First-principles data

Crystal & Case & Functional & Remark & Result \\
\hline
gas-phase reaction Ni(dmap)2 → NiH(dmap) + CH3N(CH3)CH2C(CH3)O & dmap: 1-dimethylamino-2-propoxide & rev-vdW-DF2//PBE0-D3(BJ) & not checked against measurements; a ground state's spin is unsure & molar enthalpy of reaction at 298 K 257.9 kJ/mol \\
the gas-phase reaction HfCl3(NEt2) → HfCl3(NHEt) + C2H4 & - & CCSD(T)//PBE0-D3(BJ) & not checked against measurements & reaction enthalpy change, ΔH_rxn (298 K) 80.4 kJ/mol \\
gas-phase reaction Ir(C5Me5)(CO)2 + H2 → IrH(CO)2 + C5Me5H & - & ωB97M(2)//PBE0-D3(BJ) & not checked against measurements & reaction enthalpy change, ΔH_rxn (298 K) 250.6 kJ/mol \\
gas-phase reaction W(CH3)6 → W(CH2)(CH3)4 + CH4 & - & PBE0-D3(BJ) & not checked against measurements; a species has a lower, rearranged form & molar enthalpy of reaction at 298 K -0.5 kJ/mol; reaction entropy at 298 K and 1 bar 167 J/(mol K) \\
the gas-phase reaction SnH3(SiH3) → SnH2 + SiH4 & - & CCSD(T)//PBE0-D3(BJ) & not checked against measurements & reaction enthalpy change, ΔH_rxn (298 K) 93.3 kJ/mol \\
the gas-phase ligand exchange TiF4 + SiH2Cl2 → TiClF3 + SiH2ClF & - & ωB97M-V//ωB97X-D3(BJ) & not checked against measurements & enthalpy change from reactants to products at 298 K -14.8 kJ/mol; Gibbs free energy of the products relative to the reactants at 100 °C and 1 bar -20.9 kJ/mol; Gibbs free energy of the products relative to the reactants at 200 °C and 1 bar -22.4 kJ/mol; Gibbs free energy of the products relative to the reactants at 300 °C and 1 bar -23.9 kJ/mol; Gibbs free energy of the products relative to the reactants at 400 °C and 1 bar -25.4 kJ/mol \\
the gas-phase reaction MgH2 + NH3 → MgH(NH2) + H2 & - & PBE0-D3(BJ) & not checked against measurements & reaction enthalpy change, ΔH_rxn (298 K) -40.5 kJ/mol; reaction entropy at 298 K and 1 bar -5 J/(mol K) \\
oxidative addition reaction Ru(C6H6) + HCl → RuH(C6H6)Cl in the gas phase & - & PW6B95-D3(BJ)//ωB97X-D3(BJ) (ωB97X-V for some structures) & the same calculation in ωB97M-V missed its lab check on transition metals' reaction enthalpies & enthalpy change from reactants to products at 298 K -220.7 kJ/mol \\
ligand redistribution VCl4(g) + AlH3(g) → VHCl3(g) + AlH2Cl(g) & - & PBE0-D3(BJ)//ωB97X-D3(BJ) & not checked against measurements & enthalpy change from reactants to products at 298 K -27.8 kJ/mol \\
the gas-phase reaction CH3NCNCH3 → CH3NC + CH3N & - & r2SCAN-D4//PBE0-D3(BJ) & not checked against measurements & molar enthalpy of reaction at 298 K 333.5 kJ/mol \\
gas-phase reaction In(NEtMe) → In(NHMe) + C2H4 & - & PBE0-D3(BJ) & not checked against measurements & reaction enthalpy change, ΔH_rxn (298 K) 98.6 kJ/mol; reaction entropy at 298 K and 1 bar 165 J/(mol K) \\
the gas-phase ligand exchange VOCl3 + Zn(C2H5)2 → VO(C2H5)Cl2 + Zn(C2H5)Cl & - & ωB97M-V//ωB97X-D3(BJ) & not checked against measurements & enthalpy change from reactants to products at 298 K -68.1 kJ/mol; Gibbs free energy of the products relative to the reactants at 100 °C and 1 bar -71.5 kJ/mol; Gibbs free energy of the products relative to the reactants at 200 °C and 1 bar -72.5 kJ/mol; Gibbs free energy of the products relative to the reactants at 300 °C and 1 bar -73.5 kJ/mol; Gibbs free energy of the products relative to the reactants at 400 °C and 1 bar -74.6 kJ/mol \\
gas-phase reaction RuHCl2 → RuCl + HCl & - & ωB97M-V//PBE0-D3(BJ) & not checked against measurements; unsure, as CCSD(T) disagrees; spin-orbit coupling is treated only roughly & reaction enthalpy change, ΔH_rxn (298 K) 179.7 kJ/mol; G(products) − G(reactants) at 298 K and 1 bar 144 kJ/mol; G(products) − G(reactants) at 500 K and 1 bar 119 kJ/mol; G(products) − G(reactants) at 700 K and 1 bar 94 kJ/mol \\
gas-phase reaction Al(C2H5)Cl2 → Al(C2H5)Cl + Cl & - & ωB97M-V//PBE0-D3(BJ) & not checked against measurements & molar enthalpy of reaction at 298 K 503.1 kJ/mol \\
ligand redistribution BBr3(g) + Al(CH3)3(g) → BBr2CH3(g) + Al(CH3)2Br(g) & - & r2SCAN-D4//ωB97X-D3(BJ) & not checked against measurements & enthalpy change from reactants to products at 298 K -124.2 kJ/mol \\
gas-phase reaction cyclo[C(CH3)(SiI3)CHCHCHCH] → cyclo[CHCHCHCHCI(CH3)] + SiI2 & - & ωB97M(2)//PBE0-D3(BJ) & not checked against measurements & molar enthalpy of reaction at 298 K 276.5 kJ/mol \\